First-principles data

Q: What does AMSET without the carriers' screening of phonons (r2SCAN's bands fitted to HSE06's, with spin-orbit coupling) give for Zn2PI (I-42d, No. 122)?
A: The fraction of hole scattering due to polar phonons in the pure crystal at 900 K is 94 %, the AMSET p-type PF_best/PF_worst at 900 K and the optimal doping for the best axis is 1.1, the AMSET best-axis power factor S²σ at optimal hole doping at 900 K is 9.5 μW/(cm K²), the p-type conductivity at p = 10¹⁹ cm⁻³ and 900 K (AMSET) is 6 S/cm and the AMSET-calculated mobility at 900 K for a hole concentration of 10¹⁹ cm⁻³ is 4 cm²/(V s).

Q: What does AMSET without the carriers' screening of phonons (r2SCAN's bands fitted to HSE06's, with spin-orbit coupling) give for ordered chalcopyrite ZnSnP2?
A: The fraction of hole scattering due to polar phonons in the pure crystal at 900 K is 85 %, the AMSET p-type PF_best/PF_worst at 900 K and the optimal doping for the best axis is 1.1, the AMSET best-axis power factor S²σ at optimal hole doping at 900 K is 70.6 μW/(cm K²), the p-type conductivity at p = 10¹⁹ cm⁻³ and 900 K (AMSET) is 68 S/cm and the AMSET-calculated mobility at 900 K for a hole concentration of 10¹⁹ cm⁻³ is 42 cm²/(V s).

Task: estimate the AMSET without the carriers' screening of phonons (r2SCAN's bands fitted to HSE06's, with spin-orbit coupling) result for MoTe2 (R3m, No. 160).
Answer: fraction of hole scattering due to polar phonons in the pure crystal at 900 K 35 %, AMSET p-type PF_best/PF_worst at 900 K and the optimal doping for the best axis 10.3, AMSET best-axis power factor S²σ at optimal hole doping at 900 K 128.6 μW/(cm K²), p-type conductivity at p = 10¹⁹ cm⁻³ and 900 K (AMSET) 25 S/cm and AMSET-calculated mobility at 900 K for a hole concentration of 10¹⁹ cm⁻³ 15 cm²/(V s)

Q: What does AMSET without the carriers' screening of phonons (r2SCAN's bands fitted to HSE06's, with spin-orbit coupling) give for MgZn7O8 (P3m1, No. 156)?
A: The fraction of hole scattering due to polar phonons in the pure crystal at 900 K is 92 %, the AMSET p-type PF_best/PF_worst at 900 K and the optimal doping for the best axis is 1.0, the AMSET best-axis power factor S²σ at optimal hole doping at 900 K is 6.9 μW/(cm K²), the p-type conductivity at p = 10¹⁹ cm⁻³ and 900 K (AMSET) is 2 S/cm and the AMSET-calculated mobility at 900 K for a hole concentration of 10¹⁹ cm⁻³ is 1 cm²/(V s).

Task: estimate the AMSET without the carriers' screening of phonons (r2SCAN's bands fitted to HSE06's, with spin-orbit coupling) result for CaCd2O3 (Immm, No. 71).
Answer: fraction of hole scattering due to polar phonons in the pure crystal at 900 K 98 %, AMSET p-type PF_best/PF_worst at 900 K and the optimal doping for the best axis 4.7, AMSET best-axis power factor S²σ at optimal hole doping at 900 K 23.4 μW/(cm K²), p-type conductivity at p = 10¹⁹ cm⁻³ and 900 K (AMSET) 2 S/cm and AMSET-calculated mobility at 900 K for a hole concentration of 10¹⁹ cm⁻³ 1 cm²/(V s)

Q: What does AMSET without the carriers' screening of phonons (r2SCAN's bands fitted to HSE06's, with spin-orbit coupling) give for Ba3(CO3)Cl4 (Pnma, No. 62)?
A: The fraction of hole scattering due to polar phonons in the pure crystal at 900 K is 98 %, the AMSET p-type PF_best/PF_worst at 900 K and the optimal doping for the best axis is 28.0, the AMSET best-axis power factor S²σ at optimal hole doping at 900 K is 0.6 μW/(cm K²), the p-type conductivity at p = 10¹⁹ cm⁻³ and 900 K (AMSET) is 0.00 S/cm and the AMSET-calculated mobility at 900 K for a hole concentration of 10¹⁹ cm⁻³ is 0.0 cm²/(V s).

Task: estimate the AMSET without the carriers' screening of phonons (r2SCAN's bands fitted to HSE06's, with spin-orbit coupling) result for ZrCuSiAs-type LaZnAsO (P4/nmm, No. 129).
Answer: fraction of hole scattering due to polar phonons in the pure crystal at 900 K 95 %, AMSET p-type PF_best/PF_worst at 900 K and the optimal doping for the best axis 48.1, AMSET best-axis power factor S²σ at optimal hole doping at 900 K 22.5 μW/(cm K²), p-type conductivity at p = 10¹⁹ cm⁻³ and 900 K (AMSET) 12 S/cm and AMSET-calculated mobility at 900 K for a hole concentration of 10¹⁹ cm⁻³ 8 cm²/(V s)

Q: What does AMSET without the carriers' screening of phonons (r2SCAN's bands fitted to HSE06's, with spin-orbit coupling) give for Bi3InS6 (R3m, No. 160)?
A: The fraction of hole scattering due to polar phonons in the pure crystal at 900 K is 92 %, the AMSET p-type PF_best/PF_worst at 900 K and the optimal doping for the best axis is 3.0, the AMSET best-axis power factor S²σ at optimal hole doping at 900 K is 5.8 μW/(cm K²), the p-type conductivity at p = 10¹⁹ cm⁻³ and 900 K (AMSET) is 4 S/cm and the AMSET-calculated mobility at 900 K for a hole concentration of 10¹⁹ cm⁻³ is 3 cm²/(V s).

Q: What does AMSET without the carriers' screening of phonons (r2SCAN's bands fitted to HSE06's, with spin-orbit coupling) give for ZrGeO3 (R-3, No. 148)?
A: The fraction of hole scattering due to polar phonons in the pure crystal at 900 K is 99 %, the AMSET p-type PF_best/PF_worst at 900 K and the optimal doping for the best axis is 1.7, the AMSET best-axis power factor S²σ at optimal hole doping at 900 K is 2.6 μW/(cm K²), the p-type conductivity at p = 10¹⁹ cm⁻³ and 900 K (AMSET) is 6 S/cm and the AMSET-calculated mobility at 900 K for a hole concentration of 10¹⁹ cm⁻³ is 4 cm²/(V s).

Q: What does AMSET without the carriers' screening of phonons (r2SCAN's bands fitted to HSE06's, with spin-orbit coupling) give for CuZn2GaTe4 (I-42m)?
A: The fraction of hole scattering due to polar phonons in the pure crystal at 900 K is 90 %, the AMSET p-type PF_best/PF_worst at 900 K and the optimal doping for the best axis is 1.1, the AMSET best-axis power factor S²σ at optimal hole doping at 900 K is 26.7 μW/(cm K²), the p-type conductivity at p = 10¹⁹ cm⁻³ and 900 K (AMSET) is 54 S/cm and the AMSET-calculated mobility at 900 K for a hole concentration of 10¹⁹ cm⁻³ is 34 cm²/(V s).

Task: estimate the AMSET without the carriers' screening of phonons (r2SCAN's bands fitted to HSE06's, with spin-orbit coupling) result for AgZn2AlTe4 (I-42m).
Answer: fraction of hole scattering due to polar phonons in the pure crystal at 900 K 91 %, AMSET p-type PF_best/PF_worst at 900 K and the optimal doping for the best axis 1.0, AMSET best-axis power factor S²σ at optimal hole doping at 900 K 18.0 μW/(cm K²), p-type conductivity at p = 10¹⁹ cm⁻³ and 900 K (AMSET) 30 S/cm and AMSET-calculated mobility at 900 K for a hole concentration of 10¹⁹ cm⁻³ 19 cm²/(V s)

Task: estimate the AMSET without the carriers' screening of phonons (r2SCAN's bands fitted to HSE06's, with spin-orbit coupling) result for Sr2Ti3O8 (C2/m).
Answer: fraction of hole scattering due to polar phonons in the pure crystal at 900 K 96 %, AMSET p-type PF_best/PF_worst at 900 K and the optimal doping for the best axis 1.7, AMSET best-axis power factor S²σ at optimal hole doping at 900 K 2.3 μW/(cm K²), p-type conductivity at p = 10¹⁹ cm⁻³ and 900 K (AMSET) 0.00 S/cm and AMSET-calculated mobility at 900 K for a hole concentration of 10¹⁹ cm⁻³ 0.0 cm²/(V s)

Task: estimate the AMSET without the carriers' screening of phonons (r2SCAN's bands fitted to HSE06's, with spin-orbit coupling) result for MgBeSi2P4 (I-4, No. 82).
Answer: fraction of hole scattering due to polar phonons in the pure crystal at 900 K 81 %, AMSET p-type PF_best/PF_worst at 900 K and the optimal doping for the best axis 1.1, AMSET best-axis power factor S²σ at optimal hole doping at 900 K 44.1 μW/(cm K²), p-type conductivity at p = 10¹⁹ cm⁻³ and 900 K (AMSET) 23 S/cm and AMSET-calculated mobility at 900 K for a hole concentration of 10¹⁹ cm⁻³ 14 cm²/(V s)

Q: What does AMSET without the carriers' screening of phonons (r2SCAN's bands fitted to HSE06's, with spin-orbit coupling) give for Mg3ZnSe4 (P-43m, No. 215)?
A: The fraction of hole scattering due to polar phonons in the pure crystal at 900 K is 91 %, the AMSET p-type PF_best/PF_worst at 900 K and the optimal doping for the best axis is 1.0, the AMSET best-axis power factor S²σ at optimal hole doping at 900 K is 9.3 μW/(cm K²), the p-type conductivity at p = 10¹⁹ cm⁻³ and 900 K (AMSET) is 5 S/cm and the AMSET-calculated mobility at 900 K for a hole concentration of 10¹⁹ cm⁻³ is 3 cm²/(V s).

Task: estimate the AMSET without the carriers' screening of phonons (r2SCAN's bands fitted to HSE06's, with spin-orbit coupling) result for ZnBe2Se3 (Cc, No. 9).
Answer: fraction of hole scattering due to polar phonons in the pure crystal at 900 K 95 %, AMSET p-type PF_best/PF_worst at 900 K and the optimal doping for the best axis 1.3, AMSET best-axis power factor S²σ at optimal hole doping at 900 K 16.7 μW/(cm K²), p-type conductivity at p = 10¹⁹ cm⁻³ and 900 K (AMSET) 17 S/cm and AMSET-calculated mobility at 900 K for a hole concentration of 10¹⁹ cm⁻³ 10 cm²/(V s)

Task: estimate the AMSET without the carriers' screening of phonons (r2SCAN's bands fitted to HSE06's, with spin-orbit coupling) result for Zn5Te4S (Imm2, No. 44).
Answer: fraction of hole scattering due to polar phonons in the pure crystal at 900 K 92 %, AMSET p-type PF_best/PF_worst at 900 K and the optimal doping for the best axis 5.1, AMSET best-axis power factor S²σ at optimal hole doping at 900 K 15.3 μW/(cm K²), p-type conductivity at p = 10¹⁹ cm⁻³ and 900 K (AMSET) 25 S/cm and AMSET-calculated mobility at 900 K for a hole concentration of 10¹⁹ cm⁻³ 16 cm²/(V s)